Compound & Space group & Case & Method & Remark & Result \\
\hline
chlorinated m-HfO$_{2}$($\bar{1}$11) with 2.3 on-top Cl and 6.9 bridge-site Cl per nm² & - & recoil ejection of O from the surface, kick along the outward normal to the O atom, which has 3 O-Hf bonds to the surface and lies 2.20 Å below the highest atom, 1.31 nm² cell at 0 K & RPBE on r2SCAN geometries & not checked against measurements & single-point removal energy of neutral O with no geometry optimization 8.32 eV \\
clean amorphous Al$_{2}$O$_{3}$ surface & - & etch step COF2(g) → COF (on 1 Al and 1 O) + F (on 1 Al), with the surface's O-Al parted (COF2 breaking its C-F bond), 1.11 nm² cell & r2SCAN+rVV10 & one patch of a glass that a learned potential made; the saddle covers only a later part of the step & ΔE$_{ZPE}$ of the transition state vs. separated reactants 0.04 eV \\
a-GaZnO (Ga:Zn = 5:1) & - & O atom (bonded to 2 Ga and 1 Zn at 1.79 to 2.00 Å), defect-free, quenched sample 8 & LAK on r2SCAN geometries & such values missed their lab check; a learned potential made the glass & ¹⁷O quadrupolar coupling constant C_Q 5.31 MHz \\
polar orthorhombic HfO$_{2}$ (Pca2₁) with N on 3.12% of anion sites, charge-compensated by vacancies on 1.56% of O sites & - & (001) film at -2% biaxial strain, Hf32O61N2 cell, uniform polarization reversal with the polar and spacer layers swapping roles & HSE06 on r2SCAN+rVV10 geometries & - & computed VBM–CBM gap (at the transition state) 4.8 eV \\
a-GaZnO (Ga:Zn = 2:1) & - & Ga atom (bonded to 4 O; 3.79 Å from the defect) at an O vacancy with one H 2.2 Å away (charge -1; as H on metal; the missing O was bonded to 2 Ga and 1 Zn; the metals nearest to the vacant site are Ga at 1.2 Å, Zn at 1.9 Å, Ga at 2.4 Å, Ga at 2.7 Å and Zn at 3.1 Å) & HSE06 on r2SCAN geometries & such values missed their lab check; a learned potential made the glass; metals trap two of the electrons & ⁷¹Ga C_Q 20.2 MHz \\
amorphous In-Ga oxide (In:Ga = 1:2) & - & O atom (bonded to 3 In; 3.08 Å from the defect) at an O vacancy holding one H (charge +1; as H on metal; the missing O was bonded to 3 In and 1 Ga; nearest metals Ga at 1.9 Å, In at 2.1 Å, In at 2.3 Å, In at 2.7 Å and In at 3.6 Å) & r²SCAN & such values missed their lab check; a learned potential made the glass & ¹⁷O quadrupolar coupling constant C_Q 5.38 MHz; asymmetry parameter of the nuclear quadrupole interaction 0.40 \\
V_O with 2 N substituting for 2 adjacent O, near the amorphous Al$_{2}$O$_{3}$/amorphous InGaZnO$_{4}$ interface & - & 0.2 Å into the amorphous InGaZnO4 from interface 1 & HISS & one site in one model; one charge is only metastable; involves a charge at which two N have bonded as N2 or its anion; the defect moves or rebonds away from this site; includes a wider rearrangement of the stack; an unsure charge correction; the same calculation in HSE06 missed its lab check & (+3/+2) charge transition level above the VBM of amorphous InGaZnO$_{4}$ 3.60 eV; (+2/+1) charge transition level above the VBM of amorphous InGaZnO$_{4}$ 3.65 eV \\
ZnTe & F-43m & in shear on (111) along [11-2], other stresses relaxed & r²SCAN & - & small-strain shear modulus 20 GPa \\
gas-phase oxidative addition TaHCp2 + Si2H6 → TaH(SiH3)2Cp2 & - & - & PW6B95-D3(BJ)//ωB97X-D3(BJ) & the same calculation in ωB97M-V missed its lab check on activation energies; spin-contaminated; strong spin-orbit coupling is left out & enthalpy barrier at 298 K with respect to the free reactants on the singlet potential energy surface 9.8 kJ/mol \\
neutral Ta–O bond hydrolysis in TaO(OH)$_{2}$–OTaO(OH)$_{2}$ (Ta$_{2}$O$_{5}$ cluster model) in water & - & 1 further explicit water, in pure water, hydrolysis & ωB97M-V/SMD//B3LYP-D4 & this method missed its lab check; rough, as its top isn't a saddle; the metal has fewer neighbors than in many solids, so may react far more easily than its film; the metal may hold too few waters; ωB97M-V's barriers on metals are below measured ones; forms with a further bridge, which can be much lower, were left out & Gibbs free energy of activation ΔG‡ at 25 °C for the greatest climb from the reactants or any previously reached minimum 58.1 kJ/mol; per-bond log10 TST rate (rate in s⁻¹) in water alone at T = 25 °C 2.6 \\
monoclinic ZrO$_{2}$ & P2$_{1}$/c, No. 14 & fluorine–nitrogen defect pair (FO–NO), charge +1, spin 1/2, on the O site with 3 Zr at a mean 2.09 Å and the O site with 3 Zr at a mean 2.09 Å, about C1 symmetry, nucleus: O with 3 Zr at 2.05 to 2.19 Å, 2.8 Å from the atom with the most spin & PBEsol on HSE06 geometries & this charge is never the stable one & ¹⁷O isotropic hyperfine coupling constant -8.21 MHz; uniaxial hyperfine constant b of the oxygen-17 nucleus (A∥ = a + 2b) -6.86 MHz; electric quadrupole interaction constant eQV_zz/h of O-17 -0.73 MHz; N↑ − N↓ in the atom's Voronoi cell 0.044 electrons \\
zincblende ZnS & F$\bar{4}$3m, No. 216 & phosphorus dopant on a sulfur site (PS), with the pure elements as reservoirs & HSE & not converged with the cell's size; not checked against measurements & ΔE$_{f}$(q = +1) with the Fermi energy at the VBM 2.37 eV \\
Ni(tmeda)Cl$_{2}$ → SiH$_{2}$Cl$_{2}$ thermal ALD cycle for NiSi on Ni/Si-terminated NiSi(010) (axes b < a < c) & - & doses: 10 Pa for 2 s then 100 Pa for 10 s, with 5 s purges, tmeda: tetramethylethylenediamine & a mean-field microkinetic model on optB88-vdW//rev-vdW-DF2 (worse than guessing on published processes) & this model missed its lab check; growth from the precursor alone may be false; the model has no sink for the precursor's carbon, so any that stays limits growth; some by-products' volatility is assumed; saturation is unsure, as dense layers rebuild the surface; self-limited growth; the amount may depend on the film's assumed reach & net growth per cycle of nickel at a deposition temperature of 100 °C 12 atoms/nm²; net growth per cycle of silicon at a deposition temperature of 100 °C 12 atoms/nm² \\
Re_n cluster (n = 2) adsorbed on a 1T-phase SnS$_{2}$ monolayer & - & lowest form found, including any reaction with the surface & r2SCAN+rVV10 & this method missed its lab check; it reacts with the surface, and a lower structure may well be missing & per-atom energy with the bulk metal as zero 2.27 eV; energy released per atom on forming the adsorbed cluster from free gas-phase atoms (positive if exothermic) 5.69 eV \\
pristine iridium (111) substrate & - & N atom (bonded to 2 C and Ta; N-C 1.45 to 1.47 Å, N-Ta 2.06 Å) of intact adsorbed Ta(NMe2)5, coverage 0.98 per nm² & RPBE ΔSCF on r2SCAN+rVV10 geometries & not checked against measurements; partly dissociated, with a bond stretched by over 18% & core-level N 1s binding-energy shift (relative to N bonded to 2 C and Ta in gaseous Ta(NMe2)5, a mean over 5 such atoms, after adding the adsorbate-free surface's work function) 0.28 eV \\
gas-phase protolysis Ru(acac)3 + HCl → Ru(acac)2Cl + Hacac & - & Hacac: acetylacetone (enol), acac: acetylacetonate & transition-state theory with Eckart tunneling on PW6B95-D3(BJ)//ωB97X-D3(BJ) & the same calculation in ωB97M-V missed its lab check on rates & log₁₀ of the rate coefficient in cm³ molecule⁻¹ s⁻¹ at 100 °C in the high-pressure limit -24.8; log₁₀ of the rate coefficient in cm³ molecule⁻¹ s⁻¹ at 200 °C in the high-pressure limit -22.5; log₁₀ of the rate coefficient in cm³ molecule⁻¹ s⁻¹ at 300 °C in the high-pressure limit -20.9; log₁₀ of the rate coefficient in cm³ molecule⁻¹ s⁻¹ at 400 °C in the high-pressure limit -19.8 \\